compound & space group & case & experimental value & method & remark & result \\
\hline
LuScSi & I4/mmm & biaxially strained by -1% in the (001) plane & - & LAK & - & density of states within about 0.2 eV of the Fermi energy 0.939 states/eV per atom \\
tetragonal triuranium silicide & - & biaxially strained by +1.2% in the (100) plane & - & GGA-PBEsol & - & density of states within about 0.2 eV of the Fermi energy 2.177 states/eV per atom; strain-induced change in total energy 5.516 meV atom⁻¹; ⟨σ$_∥$⟩ (tension positive) 3.762 GPa \\
PtTaF$_6$ & C2/m & - & - & BEEF-vdW & - & density of states within about 0.2 eV of the Fermi energy 0.496 states/eV per atom \\
cubic Mn3Ga & Fm-3m & - & Mn3Ga (D0_22, I4/mmm): ordered moment = 3.29 μB (for Mn, 2b site, total magnitude, tilted 21 deg from c-axis, neutron diffraction) & r²SCAN & - & density of states within about 0.2 eV of the Fermi energy 0.591 states/eV per atom; average Fermi velocity 4.002 10⁵ m/s; electron spin polarization in an energy window around E$_F$ -8.99 %; largest local spin magnetic moment μ$_{spin}$ 3.877 Bohr magnetons \\
Mo3Rh4Co & Cmm2 & - & - & r2SCAN+rVV10 & - & density of states within about 0.2 eV of the Fermi energy 1.024 states/eV per atom \\
CoPtCu$_6$ & P-6m2 & - & - & GGA-PBEsol & - & density of states within about 0.2 eV of the Fermi energy 0.863 states/eV per atom; electron spin polarization in an energy window around E$_F$ -59.26 %; G$_{VRH}$ 55.87 GPa; polycrystalline Young's modulus (Hill) 152.4 GPa; elastic stiffness c11 268.9 GPa; elastic stiffness c12 174.1 GPa \\
Ta2N & P-31m & -1.5% biaxial strain in the (0001) plane & - & DFT-LDA & - & density of states within about 0.2 eV of the Fermi energy 0.341 states/eV per atom; ⟨σ$_∥$⟩ (tension positive) -7.834 GPa \\
NpPt$_2$Ge$_2$ & I4/mmm & - & - & rVV10 & not the ground state; doubtful: it relaxed to a cell whose proportions differ from the given one's by over 8% & density of states within about 0.2 eV of the Fermi energy 1.274 states/eV per atom; electron spin polarization in an energy window around E$_F$ 38.58 %; largest local spin magnetic moment μ$_{spin}$ 3.823 Bohr magnetons \\
Fe$_5$Co$_4$Pt & P4/mmm & +3.6% [001] uniaxial strain & - & DFT-LDA & - & density of states within about 0.2 eV of the Fermi energy 0.871 states/eV per atom; electron spin polarization in an energy window around E$_F$ -58.60 %; largest local spin magnetic moment μ$_{spin}$ 2.801 Bohr magnetons \\
IrMgIn3 & Pm-3m & - & - & DFT-LDA & - & density of states within about 0.2 eV of the Fermi energy 0.419 states/eV per atom \\
V3Fe2Pt & P3m1 & - & - & OFR2 & doubtful & density of states within about 0.2 eV of the Fermi energy 1.247 states/eV per atom; electron spin polarization in an energy window around E$_F$ -18.31 %; largest local spin magnetic moment μ$_{spin}$ 2.450 Bohr magnetons \\
CoNi$_3$Sn$_2$ & P-3m1 & biaxially strained by -3.6% in the (0001) plane & - & DFT-LDA & - & density of states within about 0.2 eV of the Fermi energy 0.640 states/eV per atom \\
D022 TaPd$_3$ & - & biaxially strained by +0.5% in the (110) plane & - & GGA-PBEsol & - & density of states within about 0.2 eV of the Fermi energy 0.359 states/eV per atom; average Fermi velocity 5.267 10⁵ m/s; strain-induced change in total energy 0.934 meV atom⁻¹; ⟨σ$_∥$⟩ (tension positive) 2.192 GPa \\
NbCo$_2$Pb & Fm-3m & in the NbCo$_2$Sn lattice & - & rMGGAC & - & density of states within about 0.2 eV of the Fermi energy 0.413 states/eV per atom; average Fermi velocity 2.985 10⁵ m/s; electron spin polarization in an energy window around E$_F$ 96.88 %; largest local spin magnetic moment μ$_{spin}$ 1.473 Bohr magnetons \\
BaAg$_2$Pd & Cmcm & biaxially strained by -1.6% in the (100) plane & - & r²SCAN & - & density of states within about 0.2 eV of the Fermi energy 0.359 states/eV per atom; strain-induced change in total energy 2.445 meV atom⁻¹; ⟨σ$_∥$⟩ (tension positive) -0.817 GPa \\
NbRu3 & I4/mmm & -3.6% uniaxial strain along [001], other dimensions held & - & DFT-LDA & - & density of states within about 0.2 eV of the Fermi energy 1.054 states/eV per atom; average Fermi velocity 4.475 10⁵ m/s; strain-induced change in total energy 27.01 meV atom⁻¹; uniaxial stress (tension positive) -17.48 GPa \\